Simulation summary

When Al substituting for Pb (next to 2 S and 4 Se) in Pb2SSe (P4mm) (1 in 16) is calculated with DFT-PBEsol, the ΔE$_{sub}$ is 0.35 eV. When Nb$_{Ti}$ in tetragonal TiS$_2$ (titanium disulfide) (I4$_1$/amd) (1/8 substitution) is calculated with revPBE (remark: doubtful: it includes the strain energy of another functional's geometry), the ΔE$_{sub}$ is 0.85 eV. When Ta$_{W}$ in orthorhombic WGe$_2$ (tungsten digermanide) (Immm) (doped at 1 in 9, biaxially strained by +0.8% in the (100) plane) is calculated with DFT-r2SCAN (remark: doubtful: it includes the strain energy of another functional's geometry), the ΔE$_{sub}$ is -0.90 eV. When La$_{Mg}$ (site 2 of 3) in orthorhombic Mg$_3$Zn$_5$O$_8$ (Imm2) (1/6 substitution) is calculated with DFT-PBE, the ΔE$_{sub}$ is -0.09 eV. When P substituting for Sb in AuSb2 (Pa-3) (1 in 16) is calculated with DFT-r2SCAN, the ΔE$_{sub}$ is 0.54 eV. We ran DFT-PBE on Sb$_{S}$ in trigonal Pt$_3$SSe$_5$ (P3m1) (1/4 substitution) (remark: doubtful: it includes the strain energy of another functional's geometry) and found that its ΔE$_{sub}$ is 0.00 eV. When C$_{N}$ (site 6 of 6) in monoclinic InGaN$_2$ (Cm) (1/18 substitution) is calculated with DFT-r2SCAN, the ΔE$_{sub}$ is 3.17 eV. We ran MACE-MPA-0+D3(BJ) (machine-learned potential) on Cd$_{Al}$ in trigonal InAlN$_2$ (P3m1) (1/9 substitution) and found that its ΔE$_{sub}$ is 3.94 eV. When Al substituting for Cd (site 3 of 6) in Cd2SSe (P3m1) (1 in 18) is calculated with MACE-MPA-0 (machine-learned potential), the ΔE$_{sub}$ is -0.21 eV. We ran DFT-PBEsol on Sr$_{La}$ in orthorhombic LaYAl$_2$O$_6$ (Imm2) (1/4 substitution) and found that its ΔE$_{sub}$ is 3.67 eV. We ran MACE-MPA-0 (machine-learned potential) on In substituting for Cd in CdAs2 (I4122) (1 in 8) and found that its ΔE$_{sub}$ is 0.13 eV. We ran MACE-MPA-0 (machine-learned potential) on In substituting for Mg in MgCdTe2 (R3m) (under -2% of biaxial strain in the (0001) plane ({111} on the underlying cubic axes), 1 in 7) and found that its ΔE$_{sub}$ is 1.56 eV. When Ga substituting for Si (site 1 of 4) in SnSi4C5 (P3m1) (1 in 16) is calculated with PBE+D3 (remark: doubtful: it includes the strain energy of another functional's geometry), the ΔE$_{sub}$ is 1.86 eV. When Y$_{Sr}$ in cubic Laves phase SrPt$_2$ (1/8 substitution) is calculated with DFT-PBEsol, the ΔE$_{sub}$ is -0.64 eV. We ran DFT-PBEsol on C substituting for N in Hf3AlN (Cmcm) (1 in 6) and found that its ΔE$_{sub}$ is 2.05 eV. When N$_{B}$ in tetragonal Ni$_2$B (dinickel boride) (I4/mcm) (1/8 substitution) is calculated with PET-OMAD-S (machine-learned potential), the ΔE$_{sub}$ is 2.89 eV.